Computed values

| Compound | Symmetry | Case | Functional | Remark | Result |
|---|---|---|---|---|---|
| GaAs | - | defect pair of an As antisite on the Ga site and Ga-site Be (AsGa–BeGa), charge +1, atom: Ga with 4 As at 2.44 to 2.51 Å, 4.1 Å from the defect | r²SCAN | - | ground-state q_Bader(Ga) 0.66 e; Bader charge difference Δq of Ga (defective minus pristine crystal) -0.01 e |
| pristine β-Ga2O3(010) | - | surface Ga atom (bonded to 3 O, and to Cl of the adsorbate; level with the adsorbate-free surface's top heavy atom) beside reacted Cl2 (split into Cl (on O) and Cl (on Ga)), coverage 0.73 × 10¹⁴ cm⁻² | r²SCAN on r²SCAN+rVV10 geometries | the surface is metastable, as it has a lower form; other products may be lower | Bader atomic charge q(Ga) in the electronic ground state 1.84 e; Ga Bader charge (core-hole state, incl. hole charge) 2.19 e |
| GaN | - | Ga-site Sc (ScGa), charge 0, atom: Ga with 4 N at 1.94 to 1.97 Å, 5.1 Å from the defect | r²SCAN | - | ground-state q_Bader(Ga) 1.61 e; Bader charge difference Δq of Ga (defective minus pristine crystal) 0.00 e |
| zinc-blende GaP | F-43m | S on P's site, charge +1 | r²SCAN | - | 3-atom average of the Ga net atomic charge (Bader) at 2.4 Å from the defect center 0.86 e; Bader charge of one Ga atom 2.5 Å from the defect center 0.86 e; 12-atom average of the P net atomic charge (Bader) at 3.9 Å from the defect center -0.79 e |